DFT results

At the optB88-vdW//rev-vdW-DF2 level, the reaction Rh(CH2CHCH2)3(g) + 9 O2(g) → Rh(s) + 9 CO2(g) + 15/2 H2(g) (remark: this method missed its lab check, putting depositions too far uphill) shows a ΔE_el for the reaction of -36.45 eV, a reaction free energy ΔG(T = 200 °C, p_i = 1 bar for each gas) of -40.92 eV, a reaction free energy ΔG(T = 300 °C, p_i = 1 bar for each gas) of -41.64 eV and a reaction free energy ΔG(T = 400 °C, p_i = 1 bar for each gas) of -42.37 eV.
According to RPBE//rev-vdW-DF2, the reaction 7/2 RhSi(s) + [RhCl(PF3)2]2(g) → 7/3 Rh2P(s) + 5/6 RhP2(s) + 1/2 SiCl4(g) + 3 SiF4(g) (remark: this method missed its lab check, putting depositions too far uphill) has a ΔE_el for the reaction of -10.00 eV, a reaction free energy ΔG(T = 200 °C, p_i = 1 bar for each gas) of -11.65 eV, a reaction free energy ΔG(T = 300 °C, p_i = 1 bar for each gas) of -11.95 eV and a reaction free energy ΔG(T = 400 °C, p_i = 1 bar for each gas) of -12.25 eV.
According to optB88-vdW//rev-vdW-DF2, the reaction PtSi(s) + Pt(CH3)3Cp(g) → Pt2Si(s) + 9/2 C(s) + 7/2 CH4(g) (remark: this method missed its lab check, putting depositions too far uphill) has a ΔE_el for the reaction of -5.72 eV, a reaction free energy ΔG(T = 200 °C, p_i = 1 bar for each gas) of -7.01 eV, a reaction free energy ΔG(T = 300 °C, p_i = 1 bar for each gas) of -7.25 eV and a reaction free energy ΔG(T = 400 °C, p_i = 1 bar for each gas) of -7.49 eV.
According to r²SCAN+rVV10//rev-vdW-DF2, the reaction 3 MoO2Br2(g) + 5 Si2Cl6(g) + 15 H2(g) → Mo3Si(s) + 3 SiBr2(g) + 6 SiO(g) + 30 HCl(g) (remark: this method missed its lab check, putting depositions too far uphill) has a ΔE_el for the reaction of 35.13 eV, a reaction free energy ΔG(T = 200 °C, p_i = 1 bar for each gas) of 22.73 eV, a reaction free energy ΔG(T = 300 °C, p_i = 1 bar for each gas) of 20.24 eV and a reaction free energy ΔG(T = 400 °C, p_i = 1 bar for each gas) of 17.80 eV.
At the r²SCAN+rVV10//rev-vdW-DF2 level, the reaction TaCp(CO)4(g) + 3/2 [Al(N(CH3)2)3]2(g) → Al3Ta(s) + CpH(g) + 9 CH3NCH2(g) + 4 CO(g) + 4 H2(g) (remark: this method missed its lab check, putting depositions too far uphill) shows a ΔE_el for the reaction of 20.18 eV, a reaction free energy ΔG(T = 200 °C, p_i = 1 bar for each gas) of 6.90 eV, a reaction free energy ΔG(T = 300 °C, p_i = 1 bar for each gas) of 4.52 eV and a reaction free energy ΔG(T = 400 °C, p_i = 1 bar for each gas) of 2.15 eV.
At the optB88-vdW//rev-vdW-DF2 level, the net deposition reaction RuF5 (g) + 5⁄2 CH3CH(CH3)OH (g) -> Ru (s) + 5⁄2 CH3C(CH3)O (g) + 5 HF (g) (remark: this method missed its lab check, putting depositions too far uphill) shows a ΔE_el for the reaction of -2.29 eV, a reaction free energy ΔG(T = 200 °C, p_i = 1 bar for each gas) of -5.31 eV, a reaction free energy ΔG(T = 300 °C, p_i = 1 bar for each gas) of -5.88 eV and a reaction free energy ΔG(T = 400 °C, p_i = 1 bar for each gas) of -6.45 eV.
According to RPBE//rev-vdW-DF2, the reaction ScCp3(g) + 3 Al(CH3CH(CH2)CH3)3(g) → Al3Sc(s) + 3 CpH(g) + 3 CH3CH(CH3)CH3(g) + 6 CH3C(CH2)CH3(g) (remark: this method missed its lab check, putting depositions too far uphill) has a ΔE_el for the reaction of 0.87 eV, a reaction free energy ΔG(T = 200 °C, p_i = 1 bar for each gas) of -5.53 eV, a reaction free energy ΔG(T = 300 °C, p_i = 1 bar for each gas) of -6.77 eV and a reaction free energy ΔG(T = 400 °C, p_i = 1 bar for each gas) of -7.98 eV.
At the rev-vdW-DF2 level, the reaction Ir(MeCp)(chd)(g) + 9/2 CH3CH2OH(g) → Ir(s) + 9/2 CH3CHO(g) + 6 C2H4(g) (chd: 1,3-cyclohexadiene) (remark: this method missed its lab check, putting depositions too far uphill) shows a ΔE_el for the reaction of 4.52 eV, a reaction free energy ΔG(T = 200 °C, p_i = 1 bar for each gas) of -0.42 eV, a reaction free energy ΔG(T = 300 °C, p_i = 1 bar for each gas) of -1.30 eV and a reaction free energy ΔG(T = 400 °C, p_i = 1 bar for each gas) of -2.18 eV.
At the rev-vdW-DF2 level, the reaction 1/2 [NiCl2]2(g) + 6 SiH2I2(g) → NiSi2(s) + 3 SiI4(g) + SiCl2(g) + 6 H2(g) (remark: this method missed its lab check, putting depositions too far uphill) shows a ΔE_el for the reaction of -2.51 eV, a reaction free energy ΔG(T = 200 °C, p_i = 1 bar for each gas) of -3.91 eV, a reaction free energy ΔG(T = 300 °C, p_i = 1 bar for each gas) of -4.15 eV and a reaction free energy ΔG(T = 400 °C, p_i = 1 bar for each gas) of -4.41 eV.
At the r²SCAN+rVV10//rev-vdW-DF2 level, the reaction Ir(acac)3(g) → Ir(s) + 27/4 C(s) + 3 CO2(g) + 21/4 CH4(g) (acac: acetylacetonate) (remark: this method missed its lab check, putting depositions too far uphill) shows a ΔE_el for the reaction of -4.52 eV, a reaction free energy ΔG(T = 200 °C, p_i = 1 bar for each gas) of -9.65 eV, a reaction free energy ΔG(T = 300 °C, p_i = 1 bar for each gas) of -10.61 eV and a reaction free energy ΔG(T = 400 °C, p_i = 1 bar for each gas) of -11.55 eV.
At the r²SCAN+rVV10//rev-vdW-DF2 level, the gas-to-solid reaction forming one RuAl6(s) from Ru(CO)5(g) and 6 Al(C2H5)3(g), with 9 C2H4(g), 9 C2H6(g) and 5 CO(g) as by-products (remark: this method missed its lab check, putting depositions too far uphill) shows a ΔE_el for the reaction of 2.74 eV, a reaction free energy ΔG(T = 200 °C, p_i = 1 bar for each gas) of -7.48 eV, a reaction free energy ΔG(T = 300 °C, p_i = 1 bar for each gas) of -9.47 eV and a reaction free energy ΔG(T = 400 °C, p_i = 1 bar for each gas) of -11.39 eV.
At the RPBE//rev-vdW-DF2 level, the reaction 1/2 IrSi(s) + Ir(CH2CHCH2)3(g) → 1/2 Ir3Si(s) + 21/4 C(s) + 15/4 CH4(g) (remark: this method missed its lab check, putting depositions too far uphill) shows a ΔE_el for the reaction of -5.10 eV, a reaction free energy ΔG(T = 200 °C, p_i = 1 bar for each gas) of -6.82 eV, a reaction free energy ΔG(T = 300 °C, p_i = 1 bar for each gas) of -7.14 eV and a reaction free energy ΔG(T = 400 °C, p_i = 1 bar for each gas) of -7.46 eV.
At the RPBE//rev-vdW-DF2 level, the reaction Ni(dmap)2(g) + SiH4(g) → NiSi(s) + 2 CH3N(CH3)CH2C(CH3)O(g) + 3 H2(g) (dmap: 1-dimethylamino-2-propoxide) (remark: this method missed its lab check, putting depositions too far uphill) shows a ΔE_el for the reaction of -0.77 eV, a reaction free energy ΔG(T = 200 °C, p_i = 1 bar for each gas) of -3.52 eV, a reaction free energy ΔG(T = 300 °C, p_i = 1 bar for each gas) of -4.01 eV and a reaction free energy ΔG(T = 400 °C, p_i = 1 bar for each gas) of -4.51 eV.
According to r²SCAN+rVV10//rev-vdW-DF2, the reaction Nb(CH3)3Cl2(g) + 3 SiH4(g) → NbSi2(s) + SiCl2(g) + 9/2 H2(g) + 3 CH4(g) (remark: this method missed its lab check, putting depositions too far uphill) has a ΔE_el for the reaction of -3.09 eV, a reaction free energy ΔG(T = 200 °C, p_i = 1 bar for each gas) of -5.28 eV, a reaction free energy ΔG(T = 300 °C, p_i = 1 bar for each gas) of -5.74 eV and a reaction free energy ΔG(T = 400 °C, p_i = 1 bar for each gas) of -6.20 eV.
At the RPBE//rev-vdW-DF2 level, the reaction 3 IrCp(CO)2(g) + 10 SiH2I2(g) → Ir3Si5(s) + 3 CpH(g) + 5 SiI4(g) + 6 CO(g) + 17/2 H2(g) (remark: this method missed its lab check, putting depositions too far uphill) shows a ΔE_el for the reaction of -0.46 eV, a reaction free energy ΔG(T = 200 °C, p_i = 1 bar for each gas) of -5.51 eV, a reaction free energy ΔG(T = 300 °C, p_i = 1 bar for each gas) of -6.47 eV and a reaction free energy ΔG(T = 400 °C, p_i = 1 bar for each gas) of -7.44 eV.
According to r²SCAN+rVV10//rev-vdW-DF2, the reaction Co(Me-amd)2(g) → Co(s) + 2 CH3CN(g) + C2H4(g) + 2 HCN(g) + 3 H2(g) (Me-amd: N,N'-dimethylacetamidinate) (remark: this method missed its lab check, putting depositions too far uphill) has a ΔE_el for the reaction of 5.61 eV, a reaction free energy ΔG(T = 200 °C, p_i = 1 bar for each gas) of -0.01 eV, a reaction free energy ΔG(T = 300 °C, p_i = 1 bar for each gas) of -0.98 eV and a reaction free energy ΔG(T = 400 °C, p_i = 1 bar for each gas) of -1.94 eV.
According to RPBE//rev-vdW-DF2, the reaction 2 RuAl(s) + Ru(chd)(CO)3(g) → Al2O3(s) + 3 Ru(s) + 7 C(s) + 2 CH4(g) (chd: 1,3-cyclohexadiene) (remark: this method missed its lab check, putting depositions too far uphill) has a ΔE_el for the reaction of -8.23 eV, a reaction free energy ΔG(T = 200 °C, p_i = 1 bar for each gas) of -8.06 eV, a reaction free energy ΔG(T = 300 °C, p_i = 1 bar for each gas) of -8.02 eV and a reaction free energy ΔG(T = 400 °C, p_i = 1 bar for each gas) of -7.95 eV.
According to r²SCAN+rVV10//rev-vdW-DF2, the reaction Pt(CH3)2(CO)2(g) + 2 SiH3Cl(g) → PtSi(s) + SiCl2(g) + 2 CO(g) + 3 H2(g) + 2 CH3(g) (remark: this method missed its lab check, putting depositions too far uphill) has a ΔE_el for the reaction of 3.95 eV, a reaction free energy ΔG(T = 200 °C, p_i = 1 bar for each gas) of 0.41 eV, a reaction free energy ΔG(T = 300 °C, p_i = 1 bar for each gas) of -0.23 eV and a reaction free energy ΔG(T = 400 °C, p_i = 1 bar for each gas) of -0.87 eV.
According to rev-vdW-DF2, the reaction Ti(C6H6)2(g) + 2 Al(CH3)2Cl(g) + 39/2 H2(g) → TiAl(s) + Al(CH3)Cl2(g) + 15 CH4(g) (remark: this method missed its lab check, putting depositions too far uphill) has a ΔE_el for the reaction of -15.26 eV, a reaction free energy ΔG(T = 200 °C, p_i = 1 bar for each gas) of -8.91 eV, a reaction free energy ΔG(T = 300 °C, p_i = 1 bar for each gas) of -8.21 eV and a reaction free energy ΔG(T = 400 °C, p_i = 1 bar for each gas) of -7.45 eV.
According to optB88-vdW//rev-vdW-DF2, the reaction 2 RuSi(s) + SiH4(g) → Ru2Si3(s) + 2 H2(g) (remark: not checked against measurements) has a ΔE_el for the reaction of -0.82 eV, a reaction free energy ΔG(T = 200 °C, p_i = 1 bar for each gas) of -1.30 eV, a reaction free energy ΔG(T = 300 °C, p_i = 1 bar for each gas) of -1.39 eV and a reaction free energy ΔG(T = 400 °C, p_i = 1 bar for each gas) of -1.49 eV.
According to rev-vdW-DF2, the reaction 1.321 TaSi2(s) + TaCl5(g) → 0.4643 Ta5Si3(s) + 5/4 SiCl4(g) (remark: this method missed its lab check, putting depositions too far uphill) has a ΔE_el for the reaction of -0.11 eV, a reaction free energy ΔG(T = 200 °C, p_i = 1 bar for each gas) of -0.18 eV, a reaction free energy ΔG(T = 300 °C, p_i = 1 bar for each gas) of -0.19 eV and a reaction free energy ΔG(T = 400 °C, p_i = 1 bar for each gas) of -0.21 eV.
According to optB88-vdW//rev-vdW-DF2, the reaction Co(EtCp)2(g) + Si2H6(g) → CoSi2(s) + 2 cyclo[C(CHCH3)CHCHCHCH](g) + 4 H2(g) (remark: this method missed its lab check, putting depositions too far uphill) has a ΔE_el for the reaction of 0.34 eV, a reaction free energy ΔG(T = 200 °C, p_i = 1 bar for each gas) of -2.40 eV, a reaction free energy ΔG(T = 300 °C, p_i = 1 bar for each gas) of -2.89 eV and a reaction free energy ΔG(T = 400 °C, p_i = 1 bar for each gas) of -3.38 eV.
According to rev-vdW-DF2, the reaction MoCl5(g) + 13/4 SiH2I2(g) → MoSi2(s) + 5/4 SiCl4(g) + 13/2 HI(g) (remark: this method missed its lab check, putting depositions too far uphill) has a ΔE_el for the reaction of -0.75 eV, a reaction free energy ΔG(T = 200 °C, p_i = 1 bar for each gas) of -2.72 eV, a reaction free energy ΔG(T = 300 °C, p_i = 1 bar for each gas) of -3.08 eV and a reaction free energy ΔG(T = 400 °C, p_i = 1 bar for each gas) of -3.43 eV.
At the r²SCAN+rVV10//rev-vdW-DF2 level, the reaction IrSi(s) + SiHCl3(g) → 1/4 Ir4Si5(s) + 3/4 SiCl4(g) + 1/2 H2(g) (remark: not checked against measurements) shows a ΔE_el for the reaction of -0.14 eV, a reaction free energy ΔG(T = 200 °C, p_i = 1 bar for each gas) of -0.19 eV, a reaction free energy ΔG(T = 300 °C, p_i = 1 bar for each gas) of -0.20 eV and a reaction free energy ΔG(T = 400 °C, p_i = 1 bar for each gas) of -0.20 eV.